DFT results

compound & space group & system & theory & remark & energy relative to the Cm order with 46% unlike pairs [meV/atom] \\
\hline
PbMg$_{3}$SrN$_{4}$ & #1 & Cm chemical order, 36% hetero-pairs & PET-MAD-S 1.6+D3(BJ) (machine-learned potential) & doubtful: a label or description may not fit the structure that was computed & -1.149 \\